{"formula": "isolated Mn atom on a suspended pristine 1T-SnS2 monolayer", "xc": "HSE06+rVV10 on r2SCAN+rVV10 geometries", "remark": "the same calculation in r2SCAN+rVV10 missed its lab check", "binding energy (at its deepest site, against the free atom, positive if bound) [eV]": 2.83, "energy relative to the free atom (at the transition state for passing through) [eV]": 0.12}
{"formula": "1T-HfS2 monolayer, free-standing, with adjacent upper-face and lower-face S vacancies at minimum separation and one Ni atom", "xc": "r2SCAN+rVV10", "remark": "this method missed its lab check", "binding energy (at its deepest site, against the free atom, positive if bound) [eV]": 5.32, "energy relative to the free atom (at the transition state for passing through) [eV]": -3.82, "energy relative to bulk Ni (at its deepest site) [eV]": -0.48, "energy relative to bulk Ni (at the transition state for passing through) [eV]": 1.03, "energy relative to an adatom on the pristine sheet (at its deepest site) [eV]": -1.10, "energy relative to an adatom on the pristine sheet (at the transition state for passing through) [eV]": 0.41}
{"formula": "Cu", "sg": "Fm-3m", "case": "Cl-O pair (Cl on Cu's site and interstitial O), 108-site supercell", "xc": "r2SCAN", "remark": "not checked against measurements", "binding energy (of the most stable configuration found, positive if they attract) [eV]": 0.532}
{"formula": "one Au atom on free-standing monolayer 1T-TiS2 with one S vacancy in the upper face", "xc": "r2SCAN+rVV10", "remark": "this method missed its lab check", "binding energy (at its deepest site, against the free atom, positive if bound) [eV]": 3.43, "energy relative to the free atom (at the transition state for passing through) [eV]": -0.82, "energy relative to bulk Au (at its deepest site) [eV]": 0.38, "energy relative to bulk Au (at the transition state for passing through) [eV]": 3.00, "energy relative to an adatom on the pristine sheet (at its deepest site) [eV]": -1.58, "energy relative to an adatom on the pristine sheet (at the transition state for passing through) [eV]": 1.04}
{"formula": "single Zr adatom on a defect-free, free-standing h-BN monolayer", "xc": "HSE06+rVV10 on r2SCAN+rVV10 geometries", "remark": "the same calculation in r2SCAN+rVV10 missed its lab check", "binding energy (at its deepest site, against the free atom, positive if bound) [eV]": 1.11, "energy relative to the free atom (at the transition state for passing through) [eV]": 4.49}
{"formula": "aluminum", "sg": "Fm-3m", "case": "Ti–Ti solute pair (both atoms on Al lattice sites), supercell of 108 sites, pair distance 2.86 Å, ideal sites 2.82 Å apart, 4 shared host neighbours", "xc": "RPBE on rescaled r2SCAN geometries", "remark": "the same calculation in r2SCAN missed its lab check on indium's pairs in Cu and Ag; takes r2SCAN's k-mesh correction, which is too large for this functional", "binding energy (positive if they attract) [eV]": -0.171}
{"formula": "isolated Sb atom on a suspended pristine 1T-TiS2 monolayer", "xc": "HSE06+rVV10 on r2SCAN+rVV10 geometries", "remark": "the same calculation in r2SCAN+rVV10 missed its lab check", "binding energy (at its deepest site, against the free atom, positive if bound) [eV]": 1.28, "energy relative to the free atom (at the transition state for passing through) [eV]": 1.79}
{"formula": "one tantalum atom on an unsupported 1T-phase SnS2 monolayer with one sulfur vacancy on the upper side", "xc": "rev-vdW-DF2 on r2SCAN+rVV10 geometries", "remark": "the same calculation in r2SCAN+rVV10 missed its lab check; may not be converged", "binding energy (at its deepest site, against the free atom, positive if bound) [eV]": 9.49, "energy relative to the free atom (at the transition state for passing through) [eV]": -6.58, "energy relative to an adatom on the pristine sheet (at its deepest site) [eV]": -2.07, "energy relative to an adatom on the pristine sheet (at the transition state for passing through) [eV]": 0.84}
{"formula": "one Hf atom on free-standing monolayer 1H-MoS2 with one Mo vacancy", "xc": "r2SCAN+rVV10", "remark": "this method missed its lab check", "binding energy (at its deepest site, against the free atom, positive if bound) [eV]": 14.61, "energy relative to bulk Hf (at its deepest site) [eV]": -7.92, "energy relative to an adatom on the pristine sheet (at its deepest site) [eV]": -11.81}
{"formula": "one rhodium atom on an unsupported 1T-phase HfSe2 monolayer with one selenium vacancy on the upper side", "xc": "HSE06+rVV10 on r2SCAN+rVV10 geometries", "remark": "the same calculation in r2SCAN+rVV10 missed its lab check", "binding energy (at its deepest site, against the free atom, positive if bound) [eV]": 5.01, "energy relative to an adatom on the pristine sheet (at its deepest site) [eV]": -1.19}
{"formula": "one Ni atom on free-standing monolayer 1H-MoS2 with one S vacancy in the top face, under 2% biaxial tensile strain", "xc": "r2SCAN+rVV10", "remark": "this method missed its lab check", "binding energy (at its deepest site, against the free atom, positive if bound) [eV]": 4.32, "energy relative to the free atom (at the transition state for passing through) [eV]": -1.22, "energy relative to bulk Ni (at its deepest site) [eV]": 0.53, "energy relative to bulk Ni (at the transition state for passing through) [eV]": 3.63, "energy relative to an adatom on the pristine sheet (at its deepest site) [eV]": -0.97, "energy relative to an adatom on the pristine sheet (at the transition state for passing through) [eV]": 2.14}
{"formula": "Pb adatom on free-standing 1H-MoS2 monolayer with a MoS_3 vacancy cut from the upper face, one Mo removed with three of its S neighbours", "xc": "RPBE on r2SCAN+rVV10 geometries", "remark": "the same calculation in r2SCAN+rVV10 missed its lab check", "binding energy (at its deepest site, against the free atom, positive if bound) [eV]": 2.55, "energy relative to the free atom (at the transition state for passing through) [eV]": -0.77, "energy relative to an adatom on the pristine sheet (at its deepest site) [eV]": -1.95, "energy relative to an adatom on the pristine sheet (at the transition state for passing through) [eV]": -0.18}